Computed values

| compound | symmetry | system | method | elastic Debye temperature [K] |
|---|---|---|---|---|
| Co2MoHf3Ge3 | Amm2 | - | PBEsol | 379.3 |
| InTlK2Sb2 | Cm | - | HSE06 | 132.7 |
| CdHf | P4/nmm | - | vdW-DF2 | 171.8 |
| PdU2C2 | I4/mmm | - | PBEsol | 248.1 |
| TiBa2O3H | Immm | - | SevenNet-l3i5 (machine-learned potential) | 353.2 |
| Cr3WV4N4 | Amm2 | - | PBEsol | 700.4 |
| LiC2O2 | C2/m | - | PBEsol | 426.0 |
| ordered Al0.8Ga0.2As | I-4 | - | PET-OMat-S (machine-learned potential) | 368.8 |
| ordered Y2S0.5Te2.5 | C2/m | - | r²SCAN | 204.2 |
| BAl3SbAs3 | P3m1 | - | PBEsol | 343.4 |
| InAlAgLiS4 | I-4 | - | r²SCAN | 278.8 |
| SrAuO2 | Cmmm | - | PBEsol | 281.5 |
| MnK3Cl5 | I4/mcm | - | HISS | 198.5 |
| NaLiV2S4 | P-3m1 | - | HSE06 | 549.4 |
| K5AgO2Te | P4/mmm | - | r²SCAN | 215.7 |
| AlNaTe2 | I-42d | - | r²SCAN | 150.4 |
| La6O6SeS2 | P-31m | - | r²SCAN | 362.4 |
| C14H18Br2At2N2 | P-1 | - | PBEsol | 130.9 |
| PtCs2As2 | Cmcm | - | r²SCAN | 124.2 |
| Al4In2As5Sb | P3m1 | - | SOGGA | 294.2 |
| LiCd2AlSe4 | I-4 | - | PBEsol | 212.8 |
| In6P4SbAs | C222 | - | GFN1-xTB (tight binding) | 193.3 |
| RaSrSTe | R3m | on the lattice of BaSrSTe | PBEsol | 206.9 |
| VBaO3 | Cmmm | - | r²SCAN | 620.4 |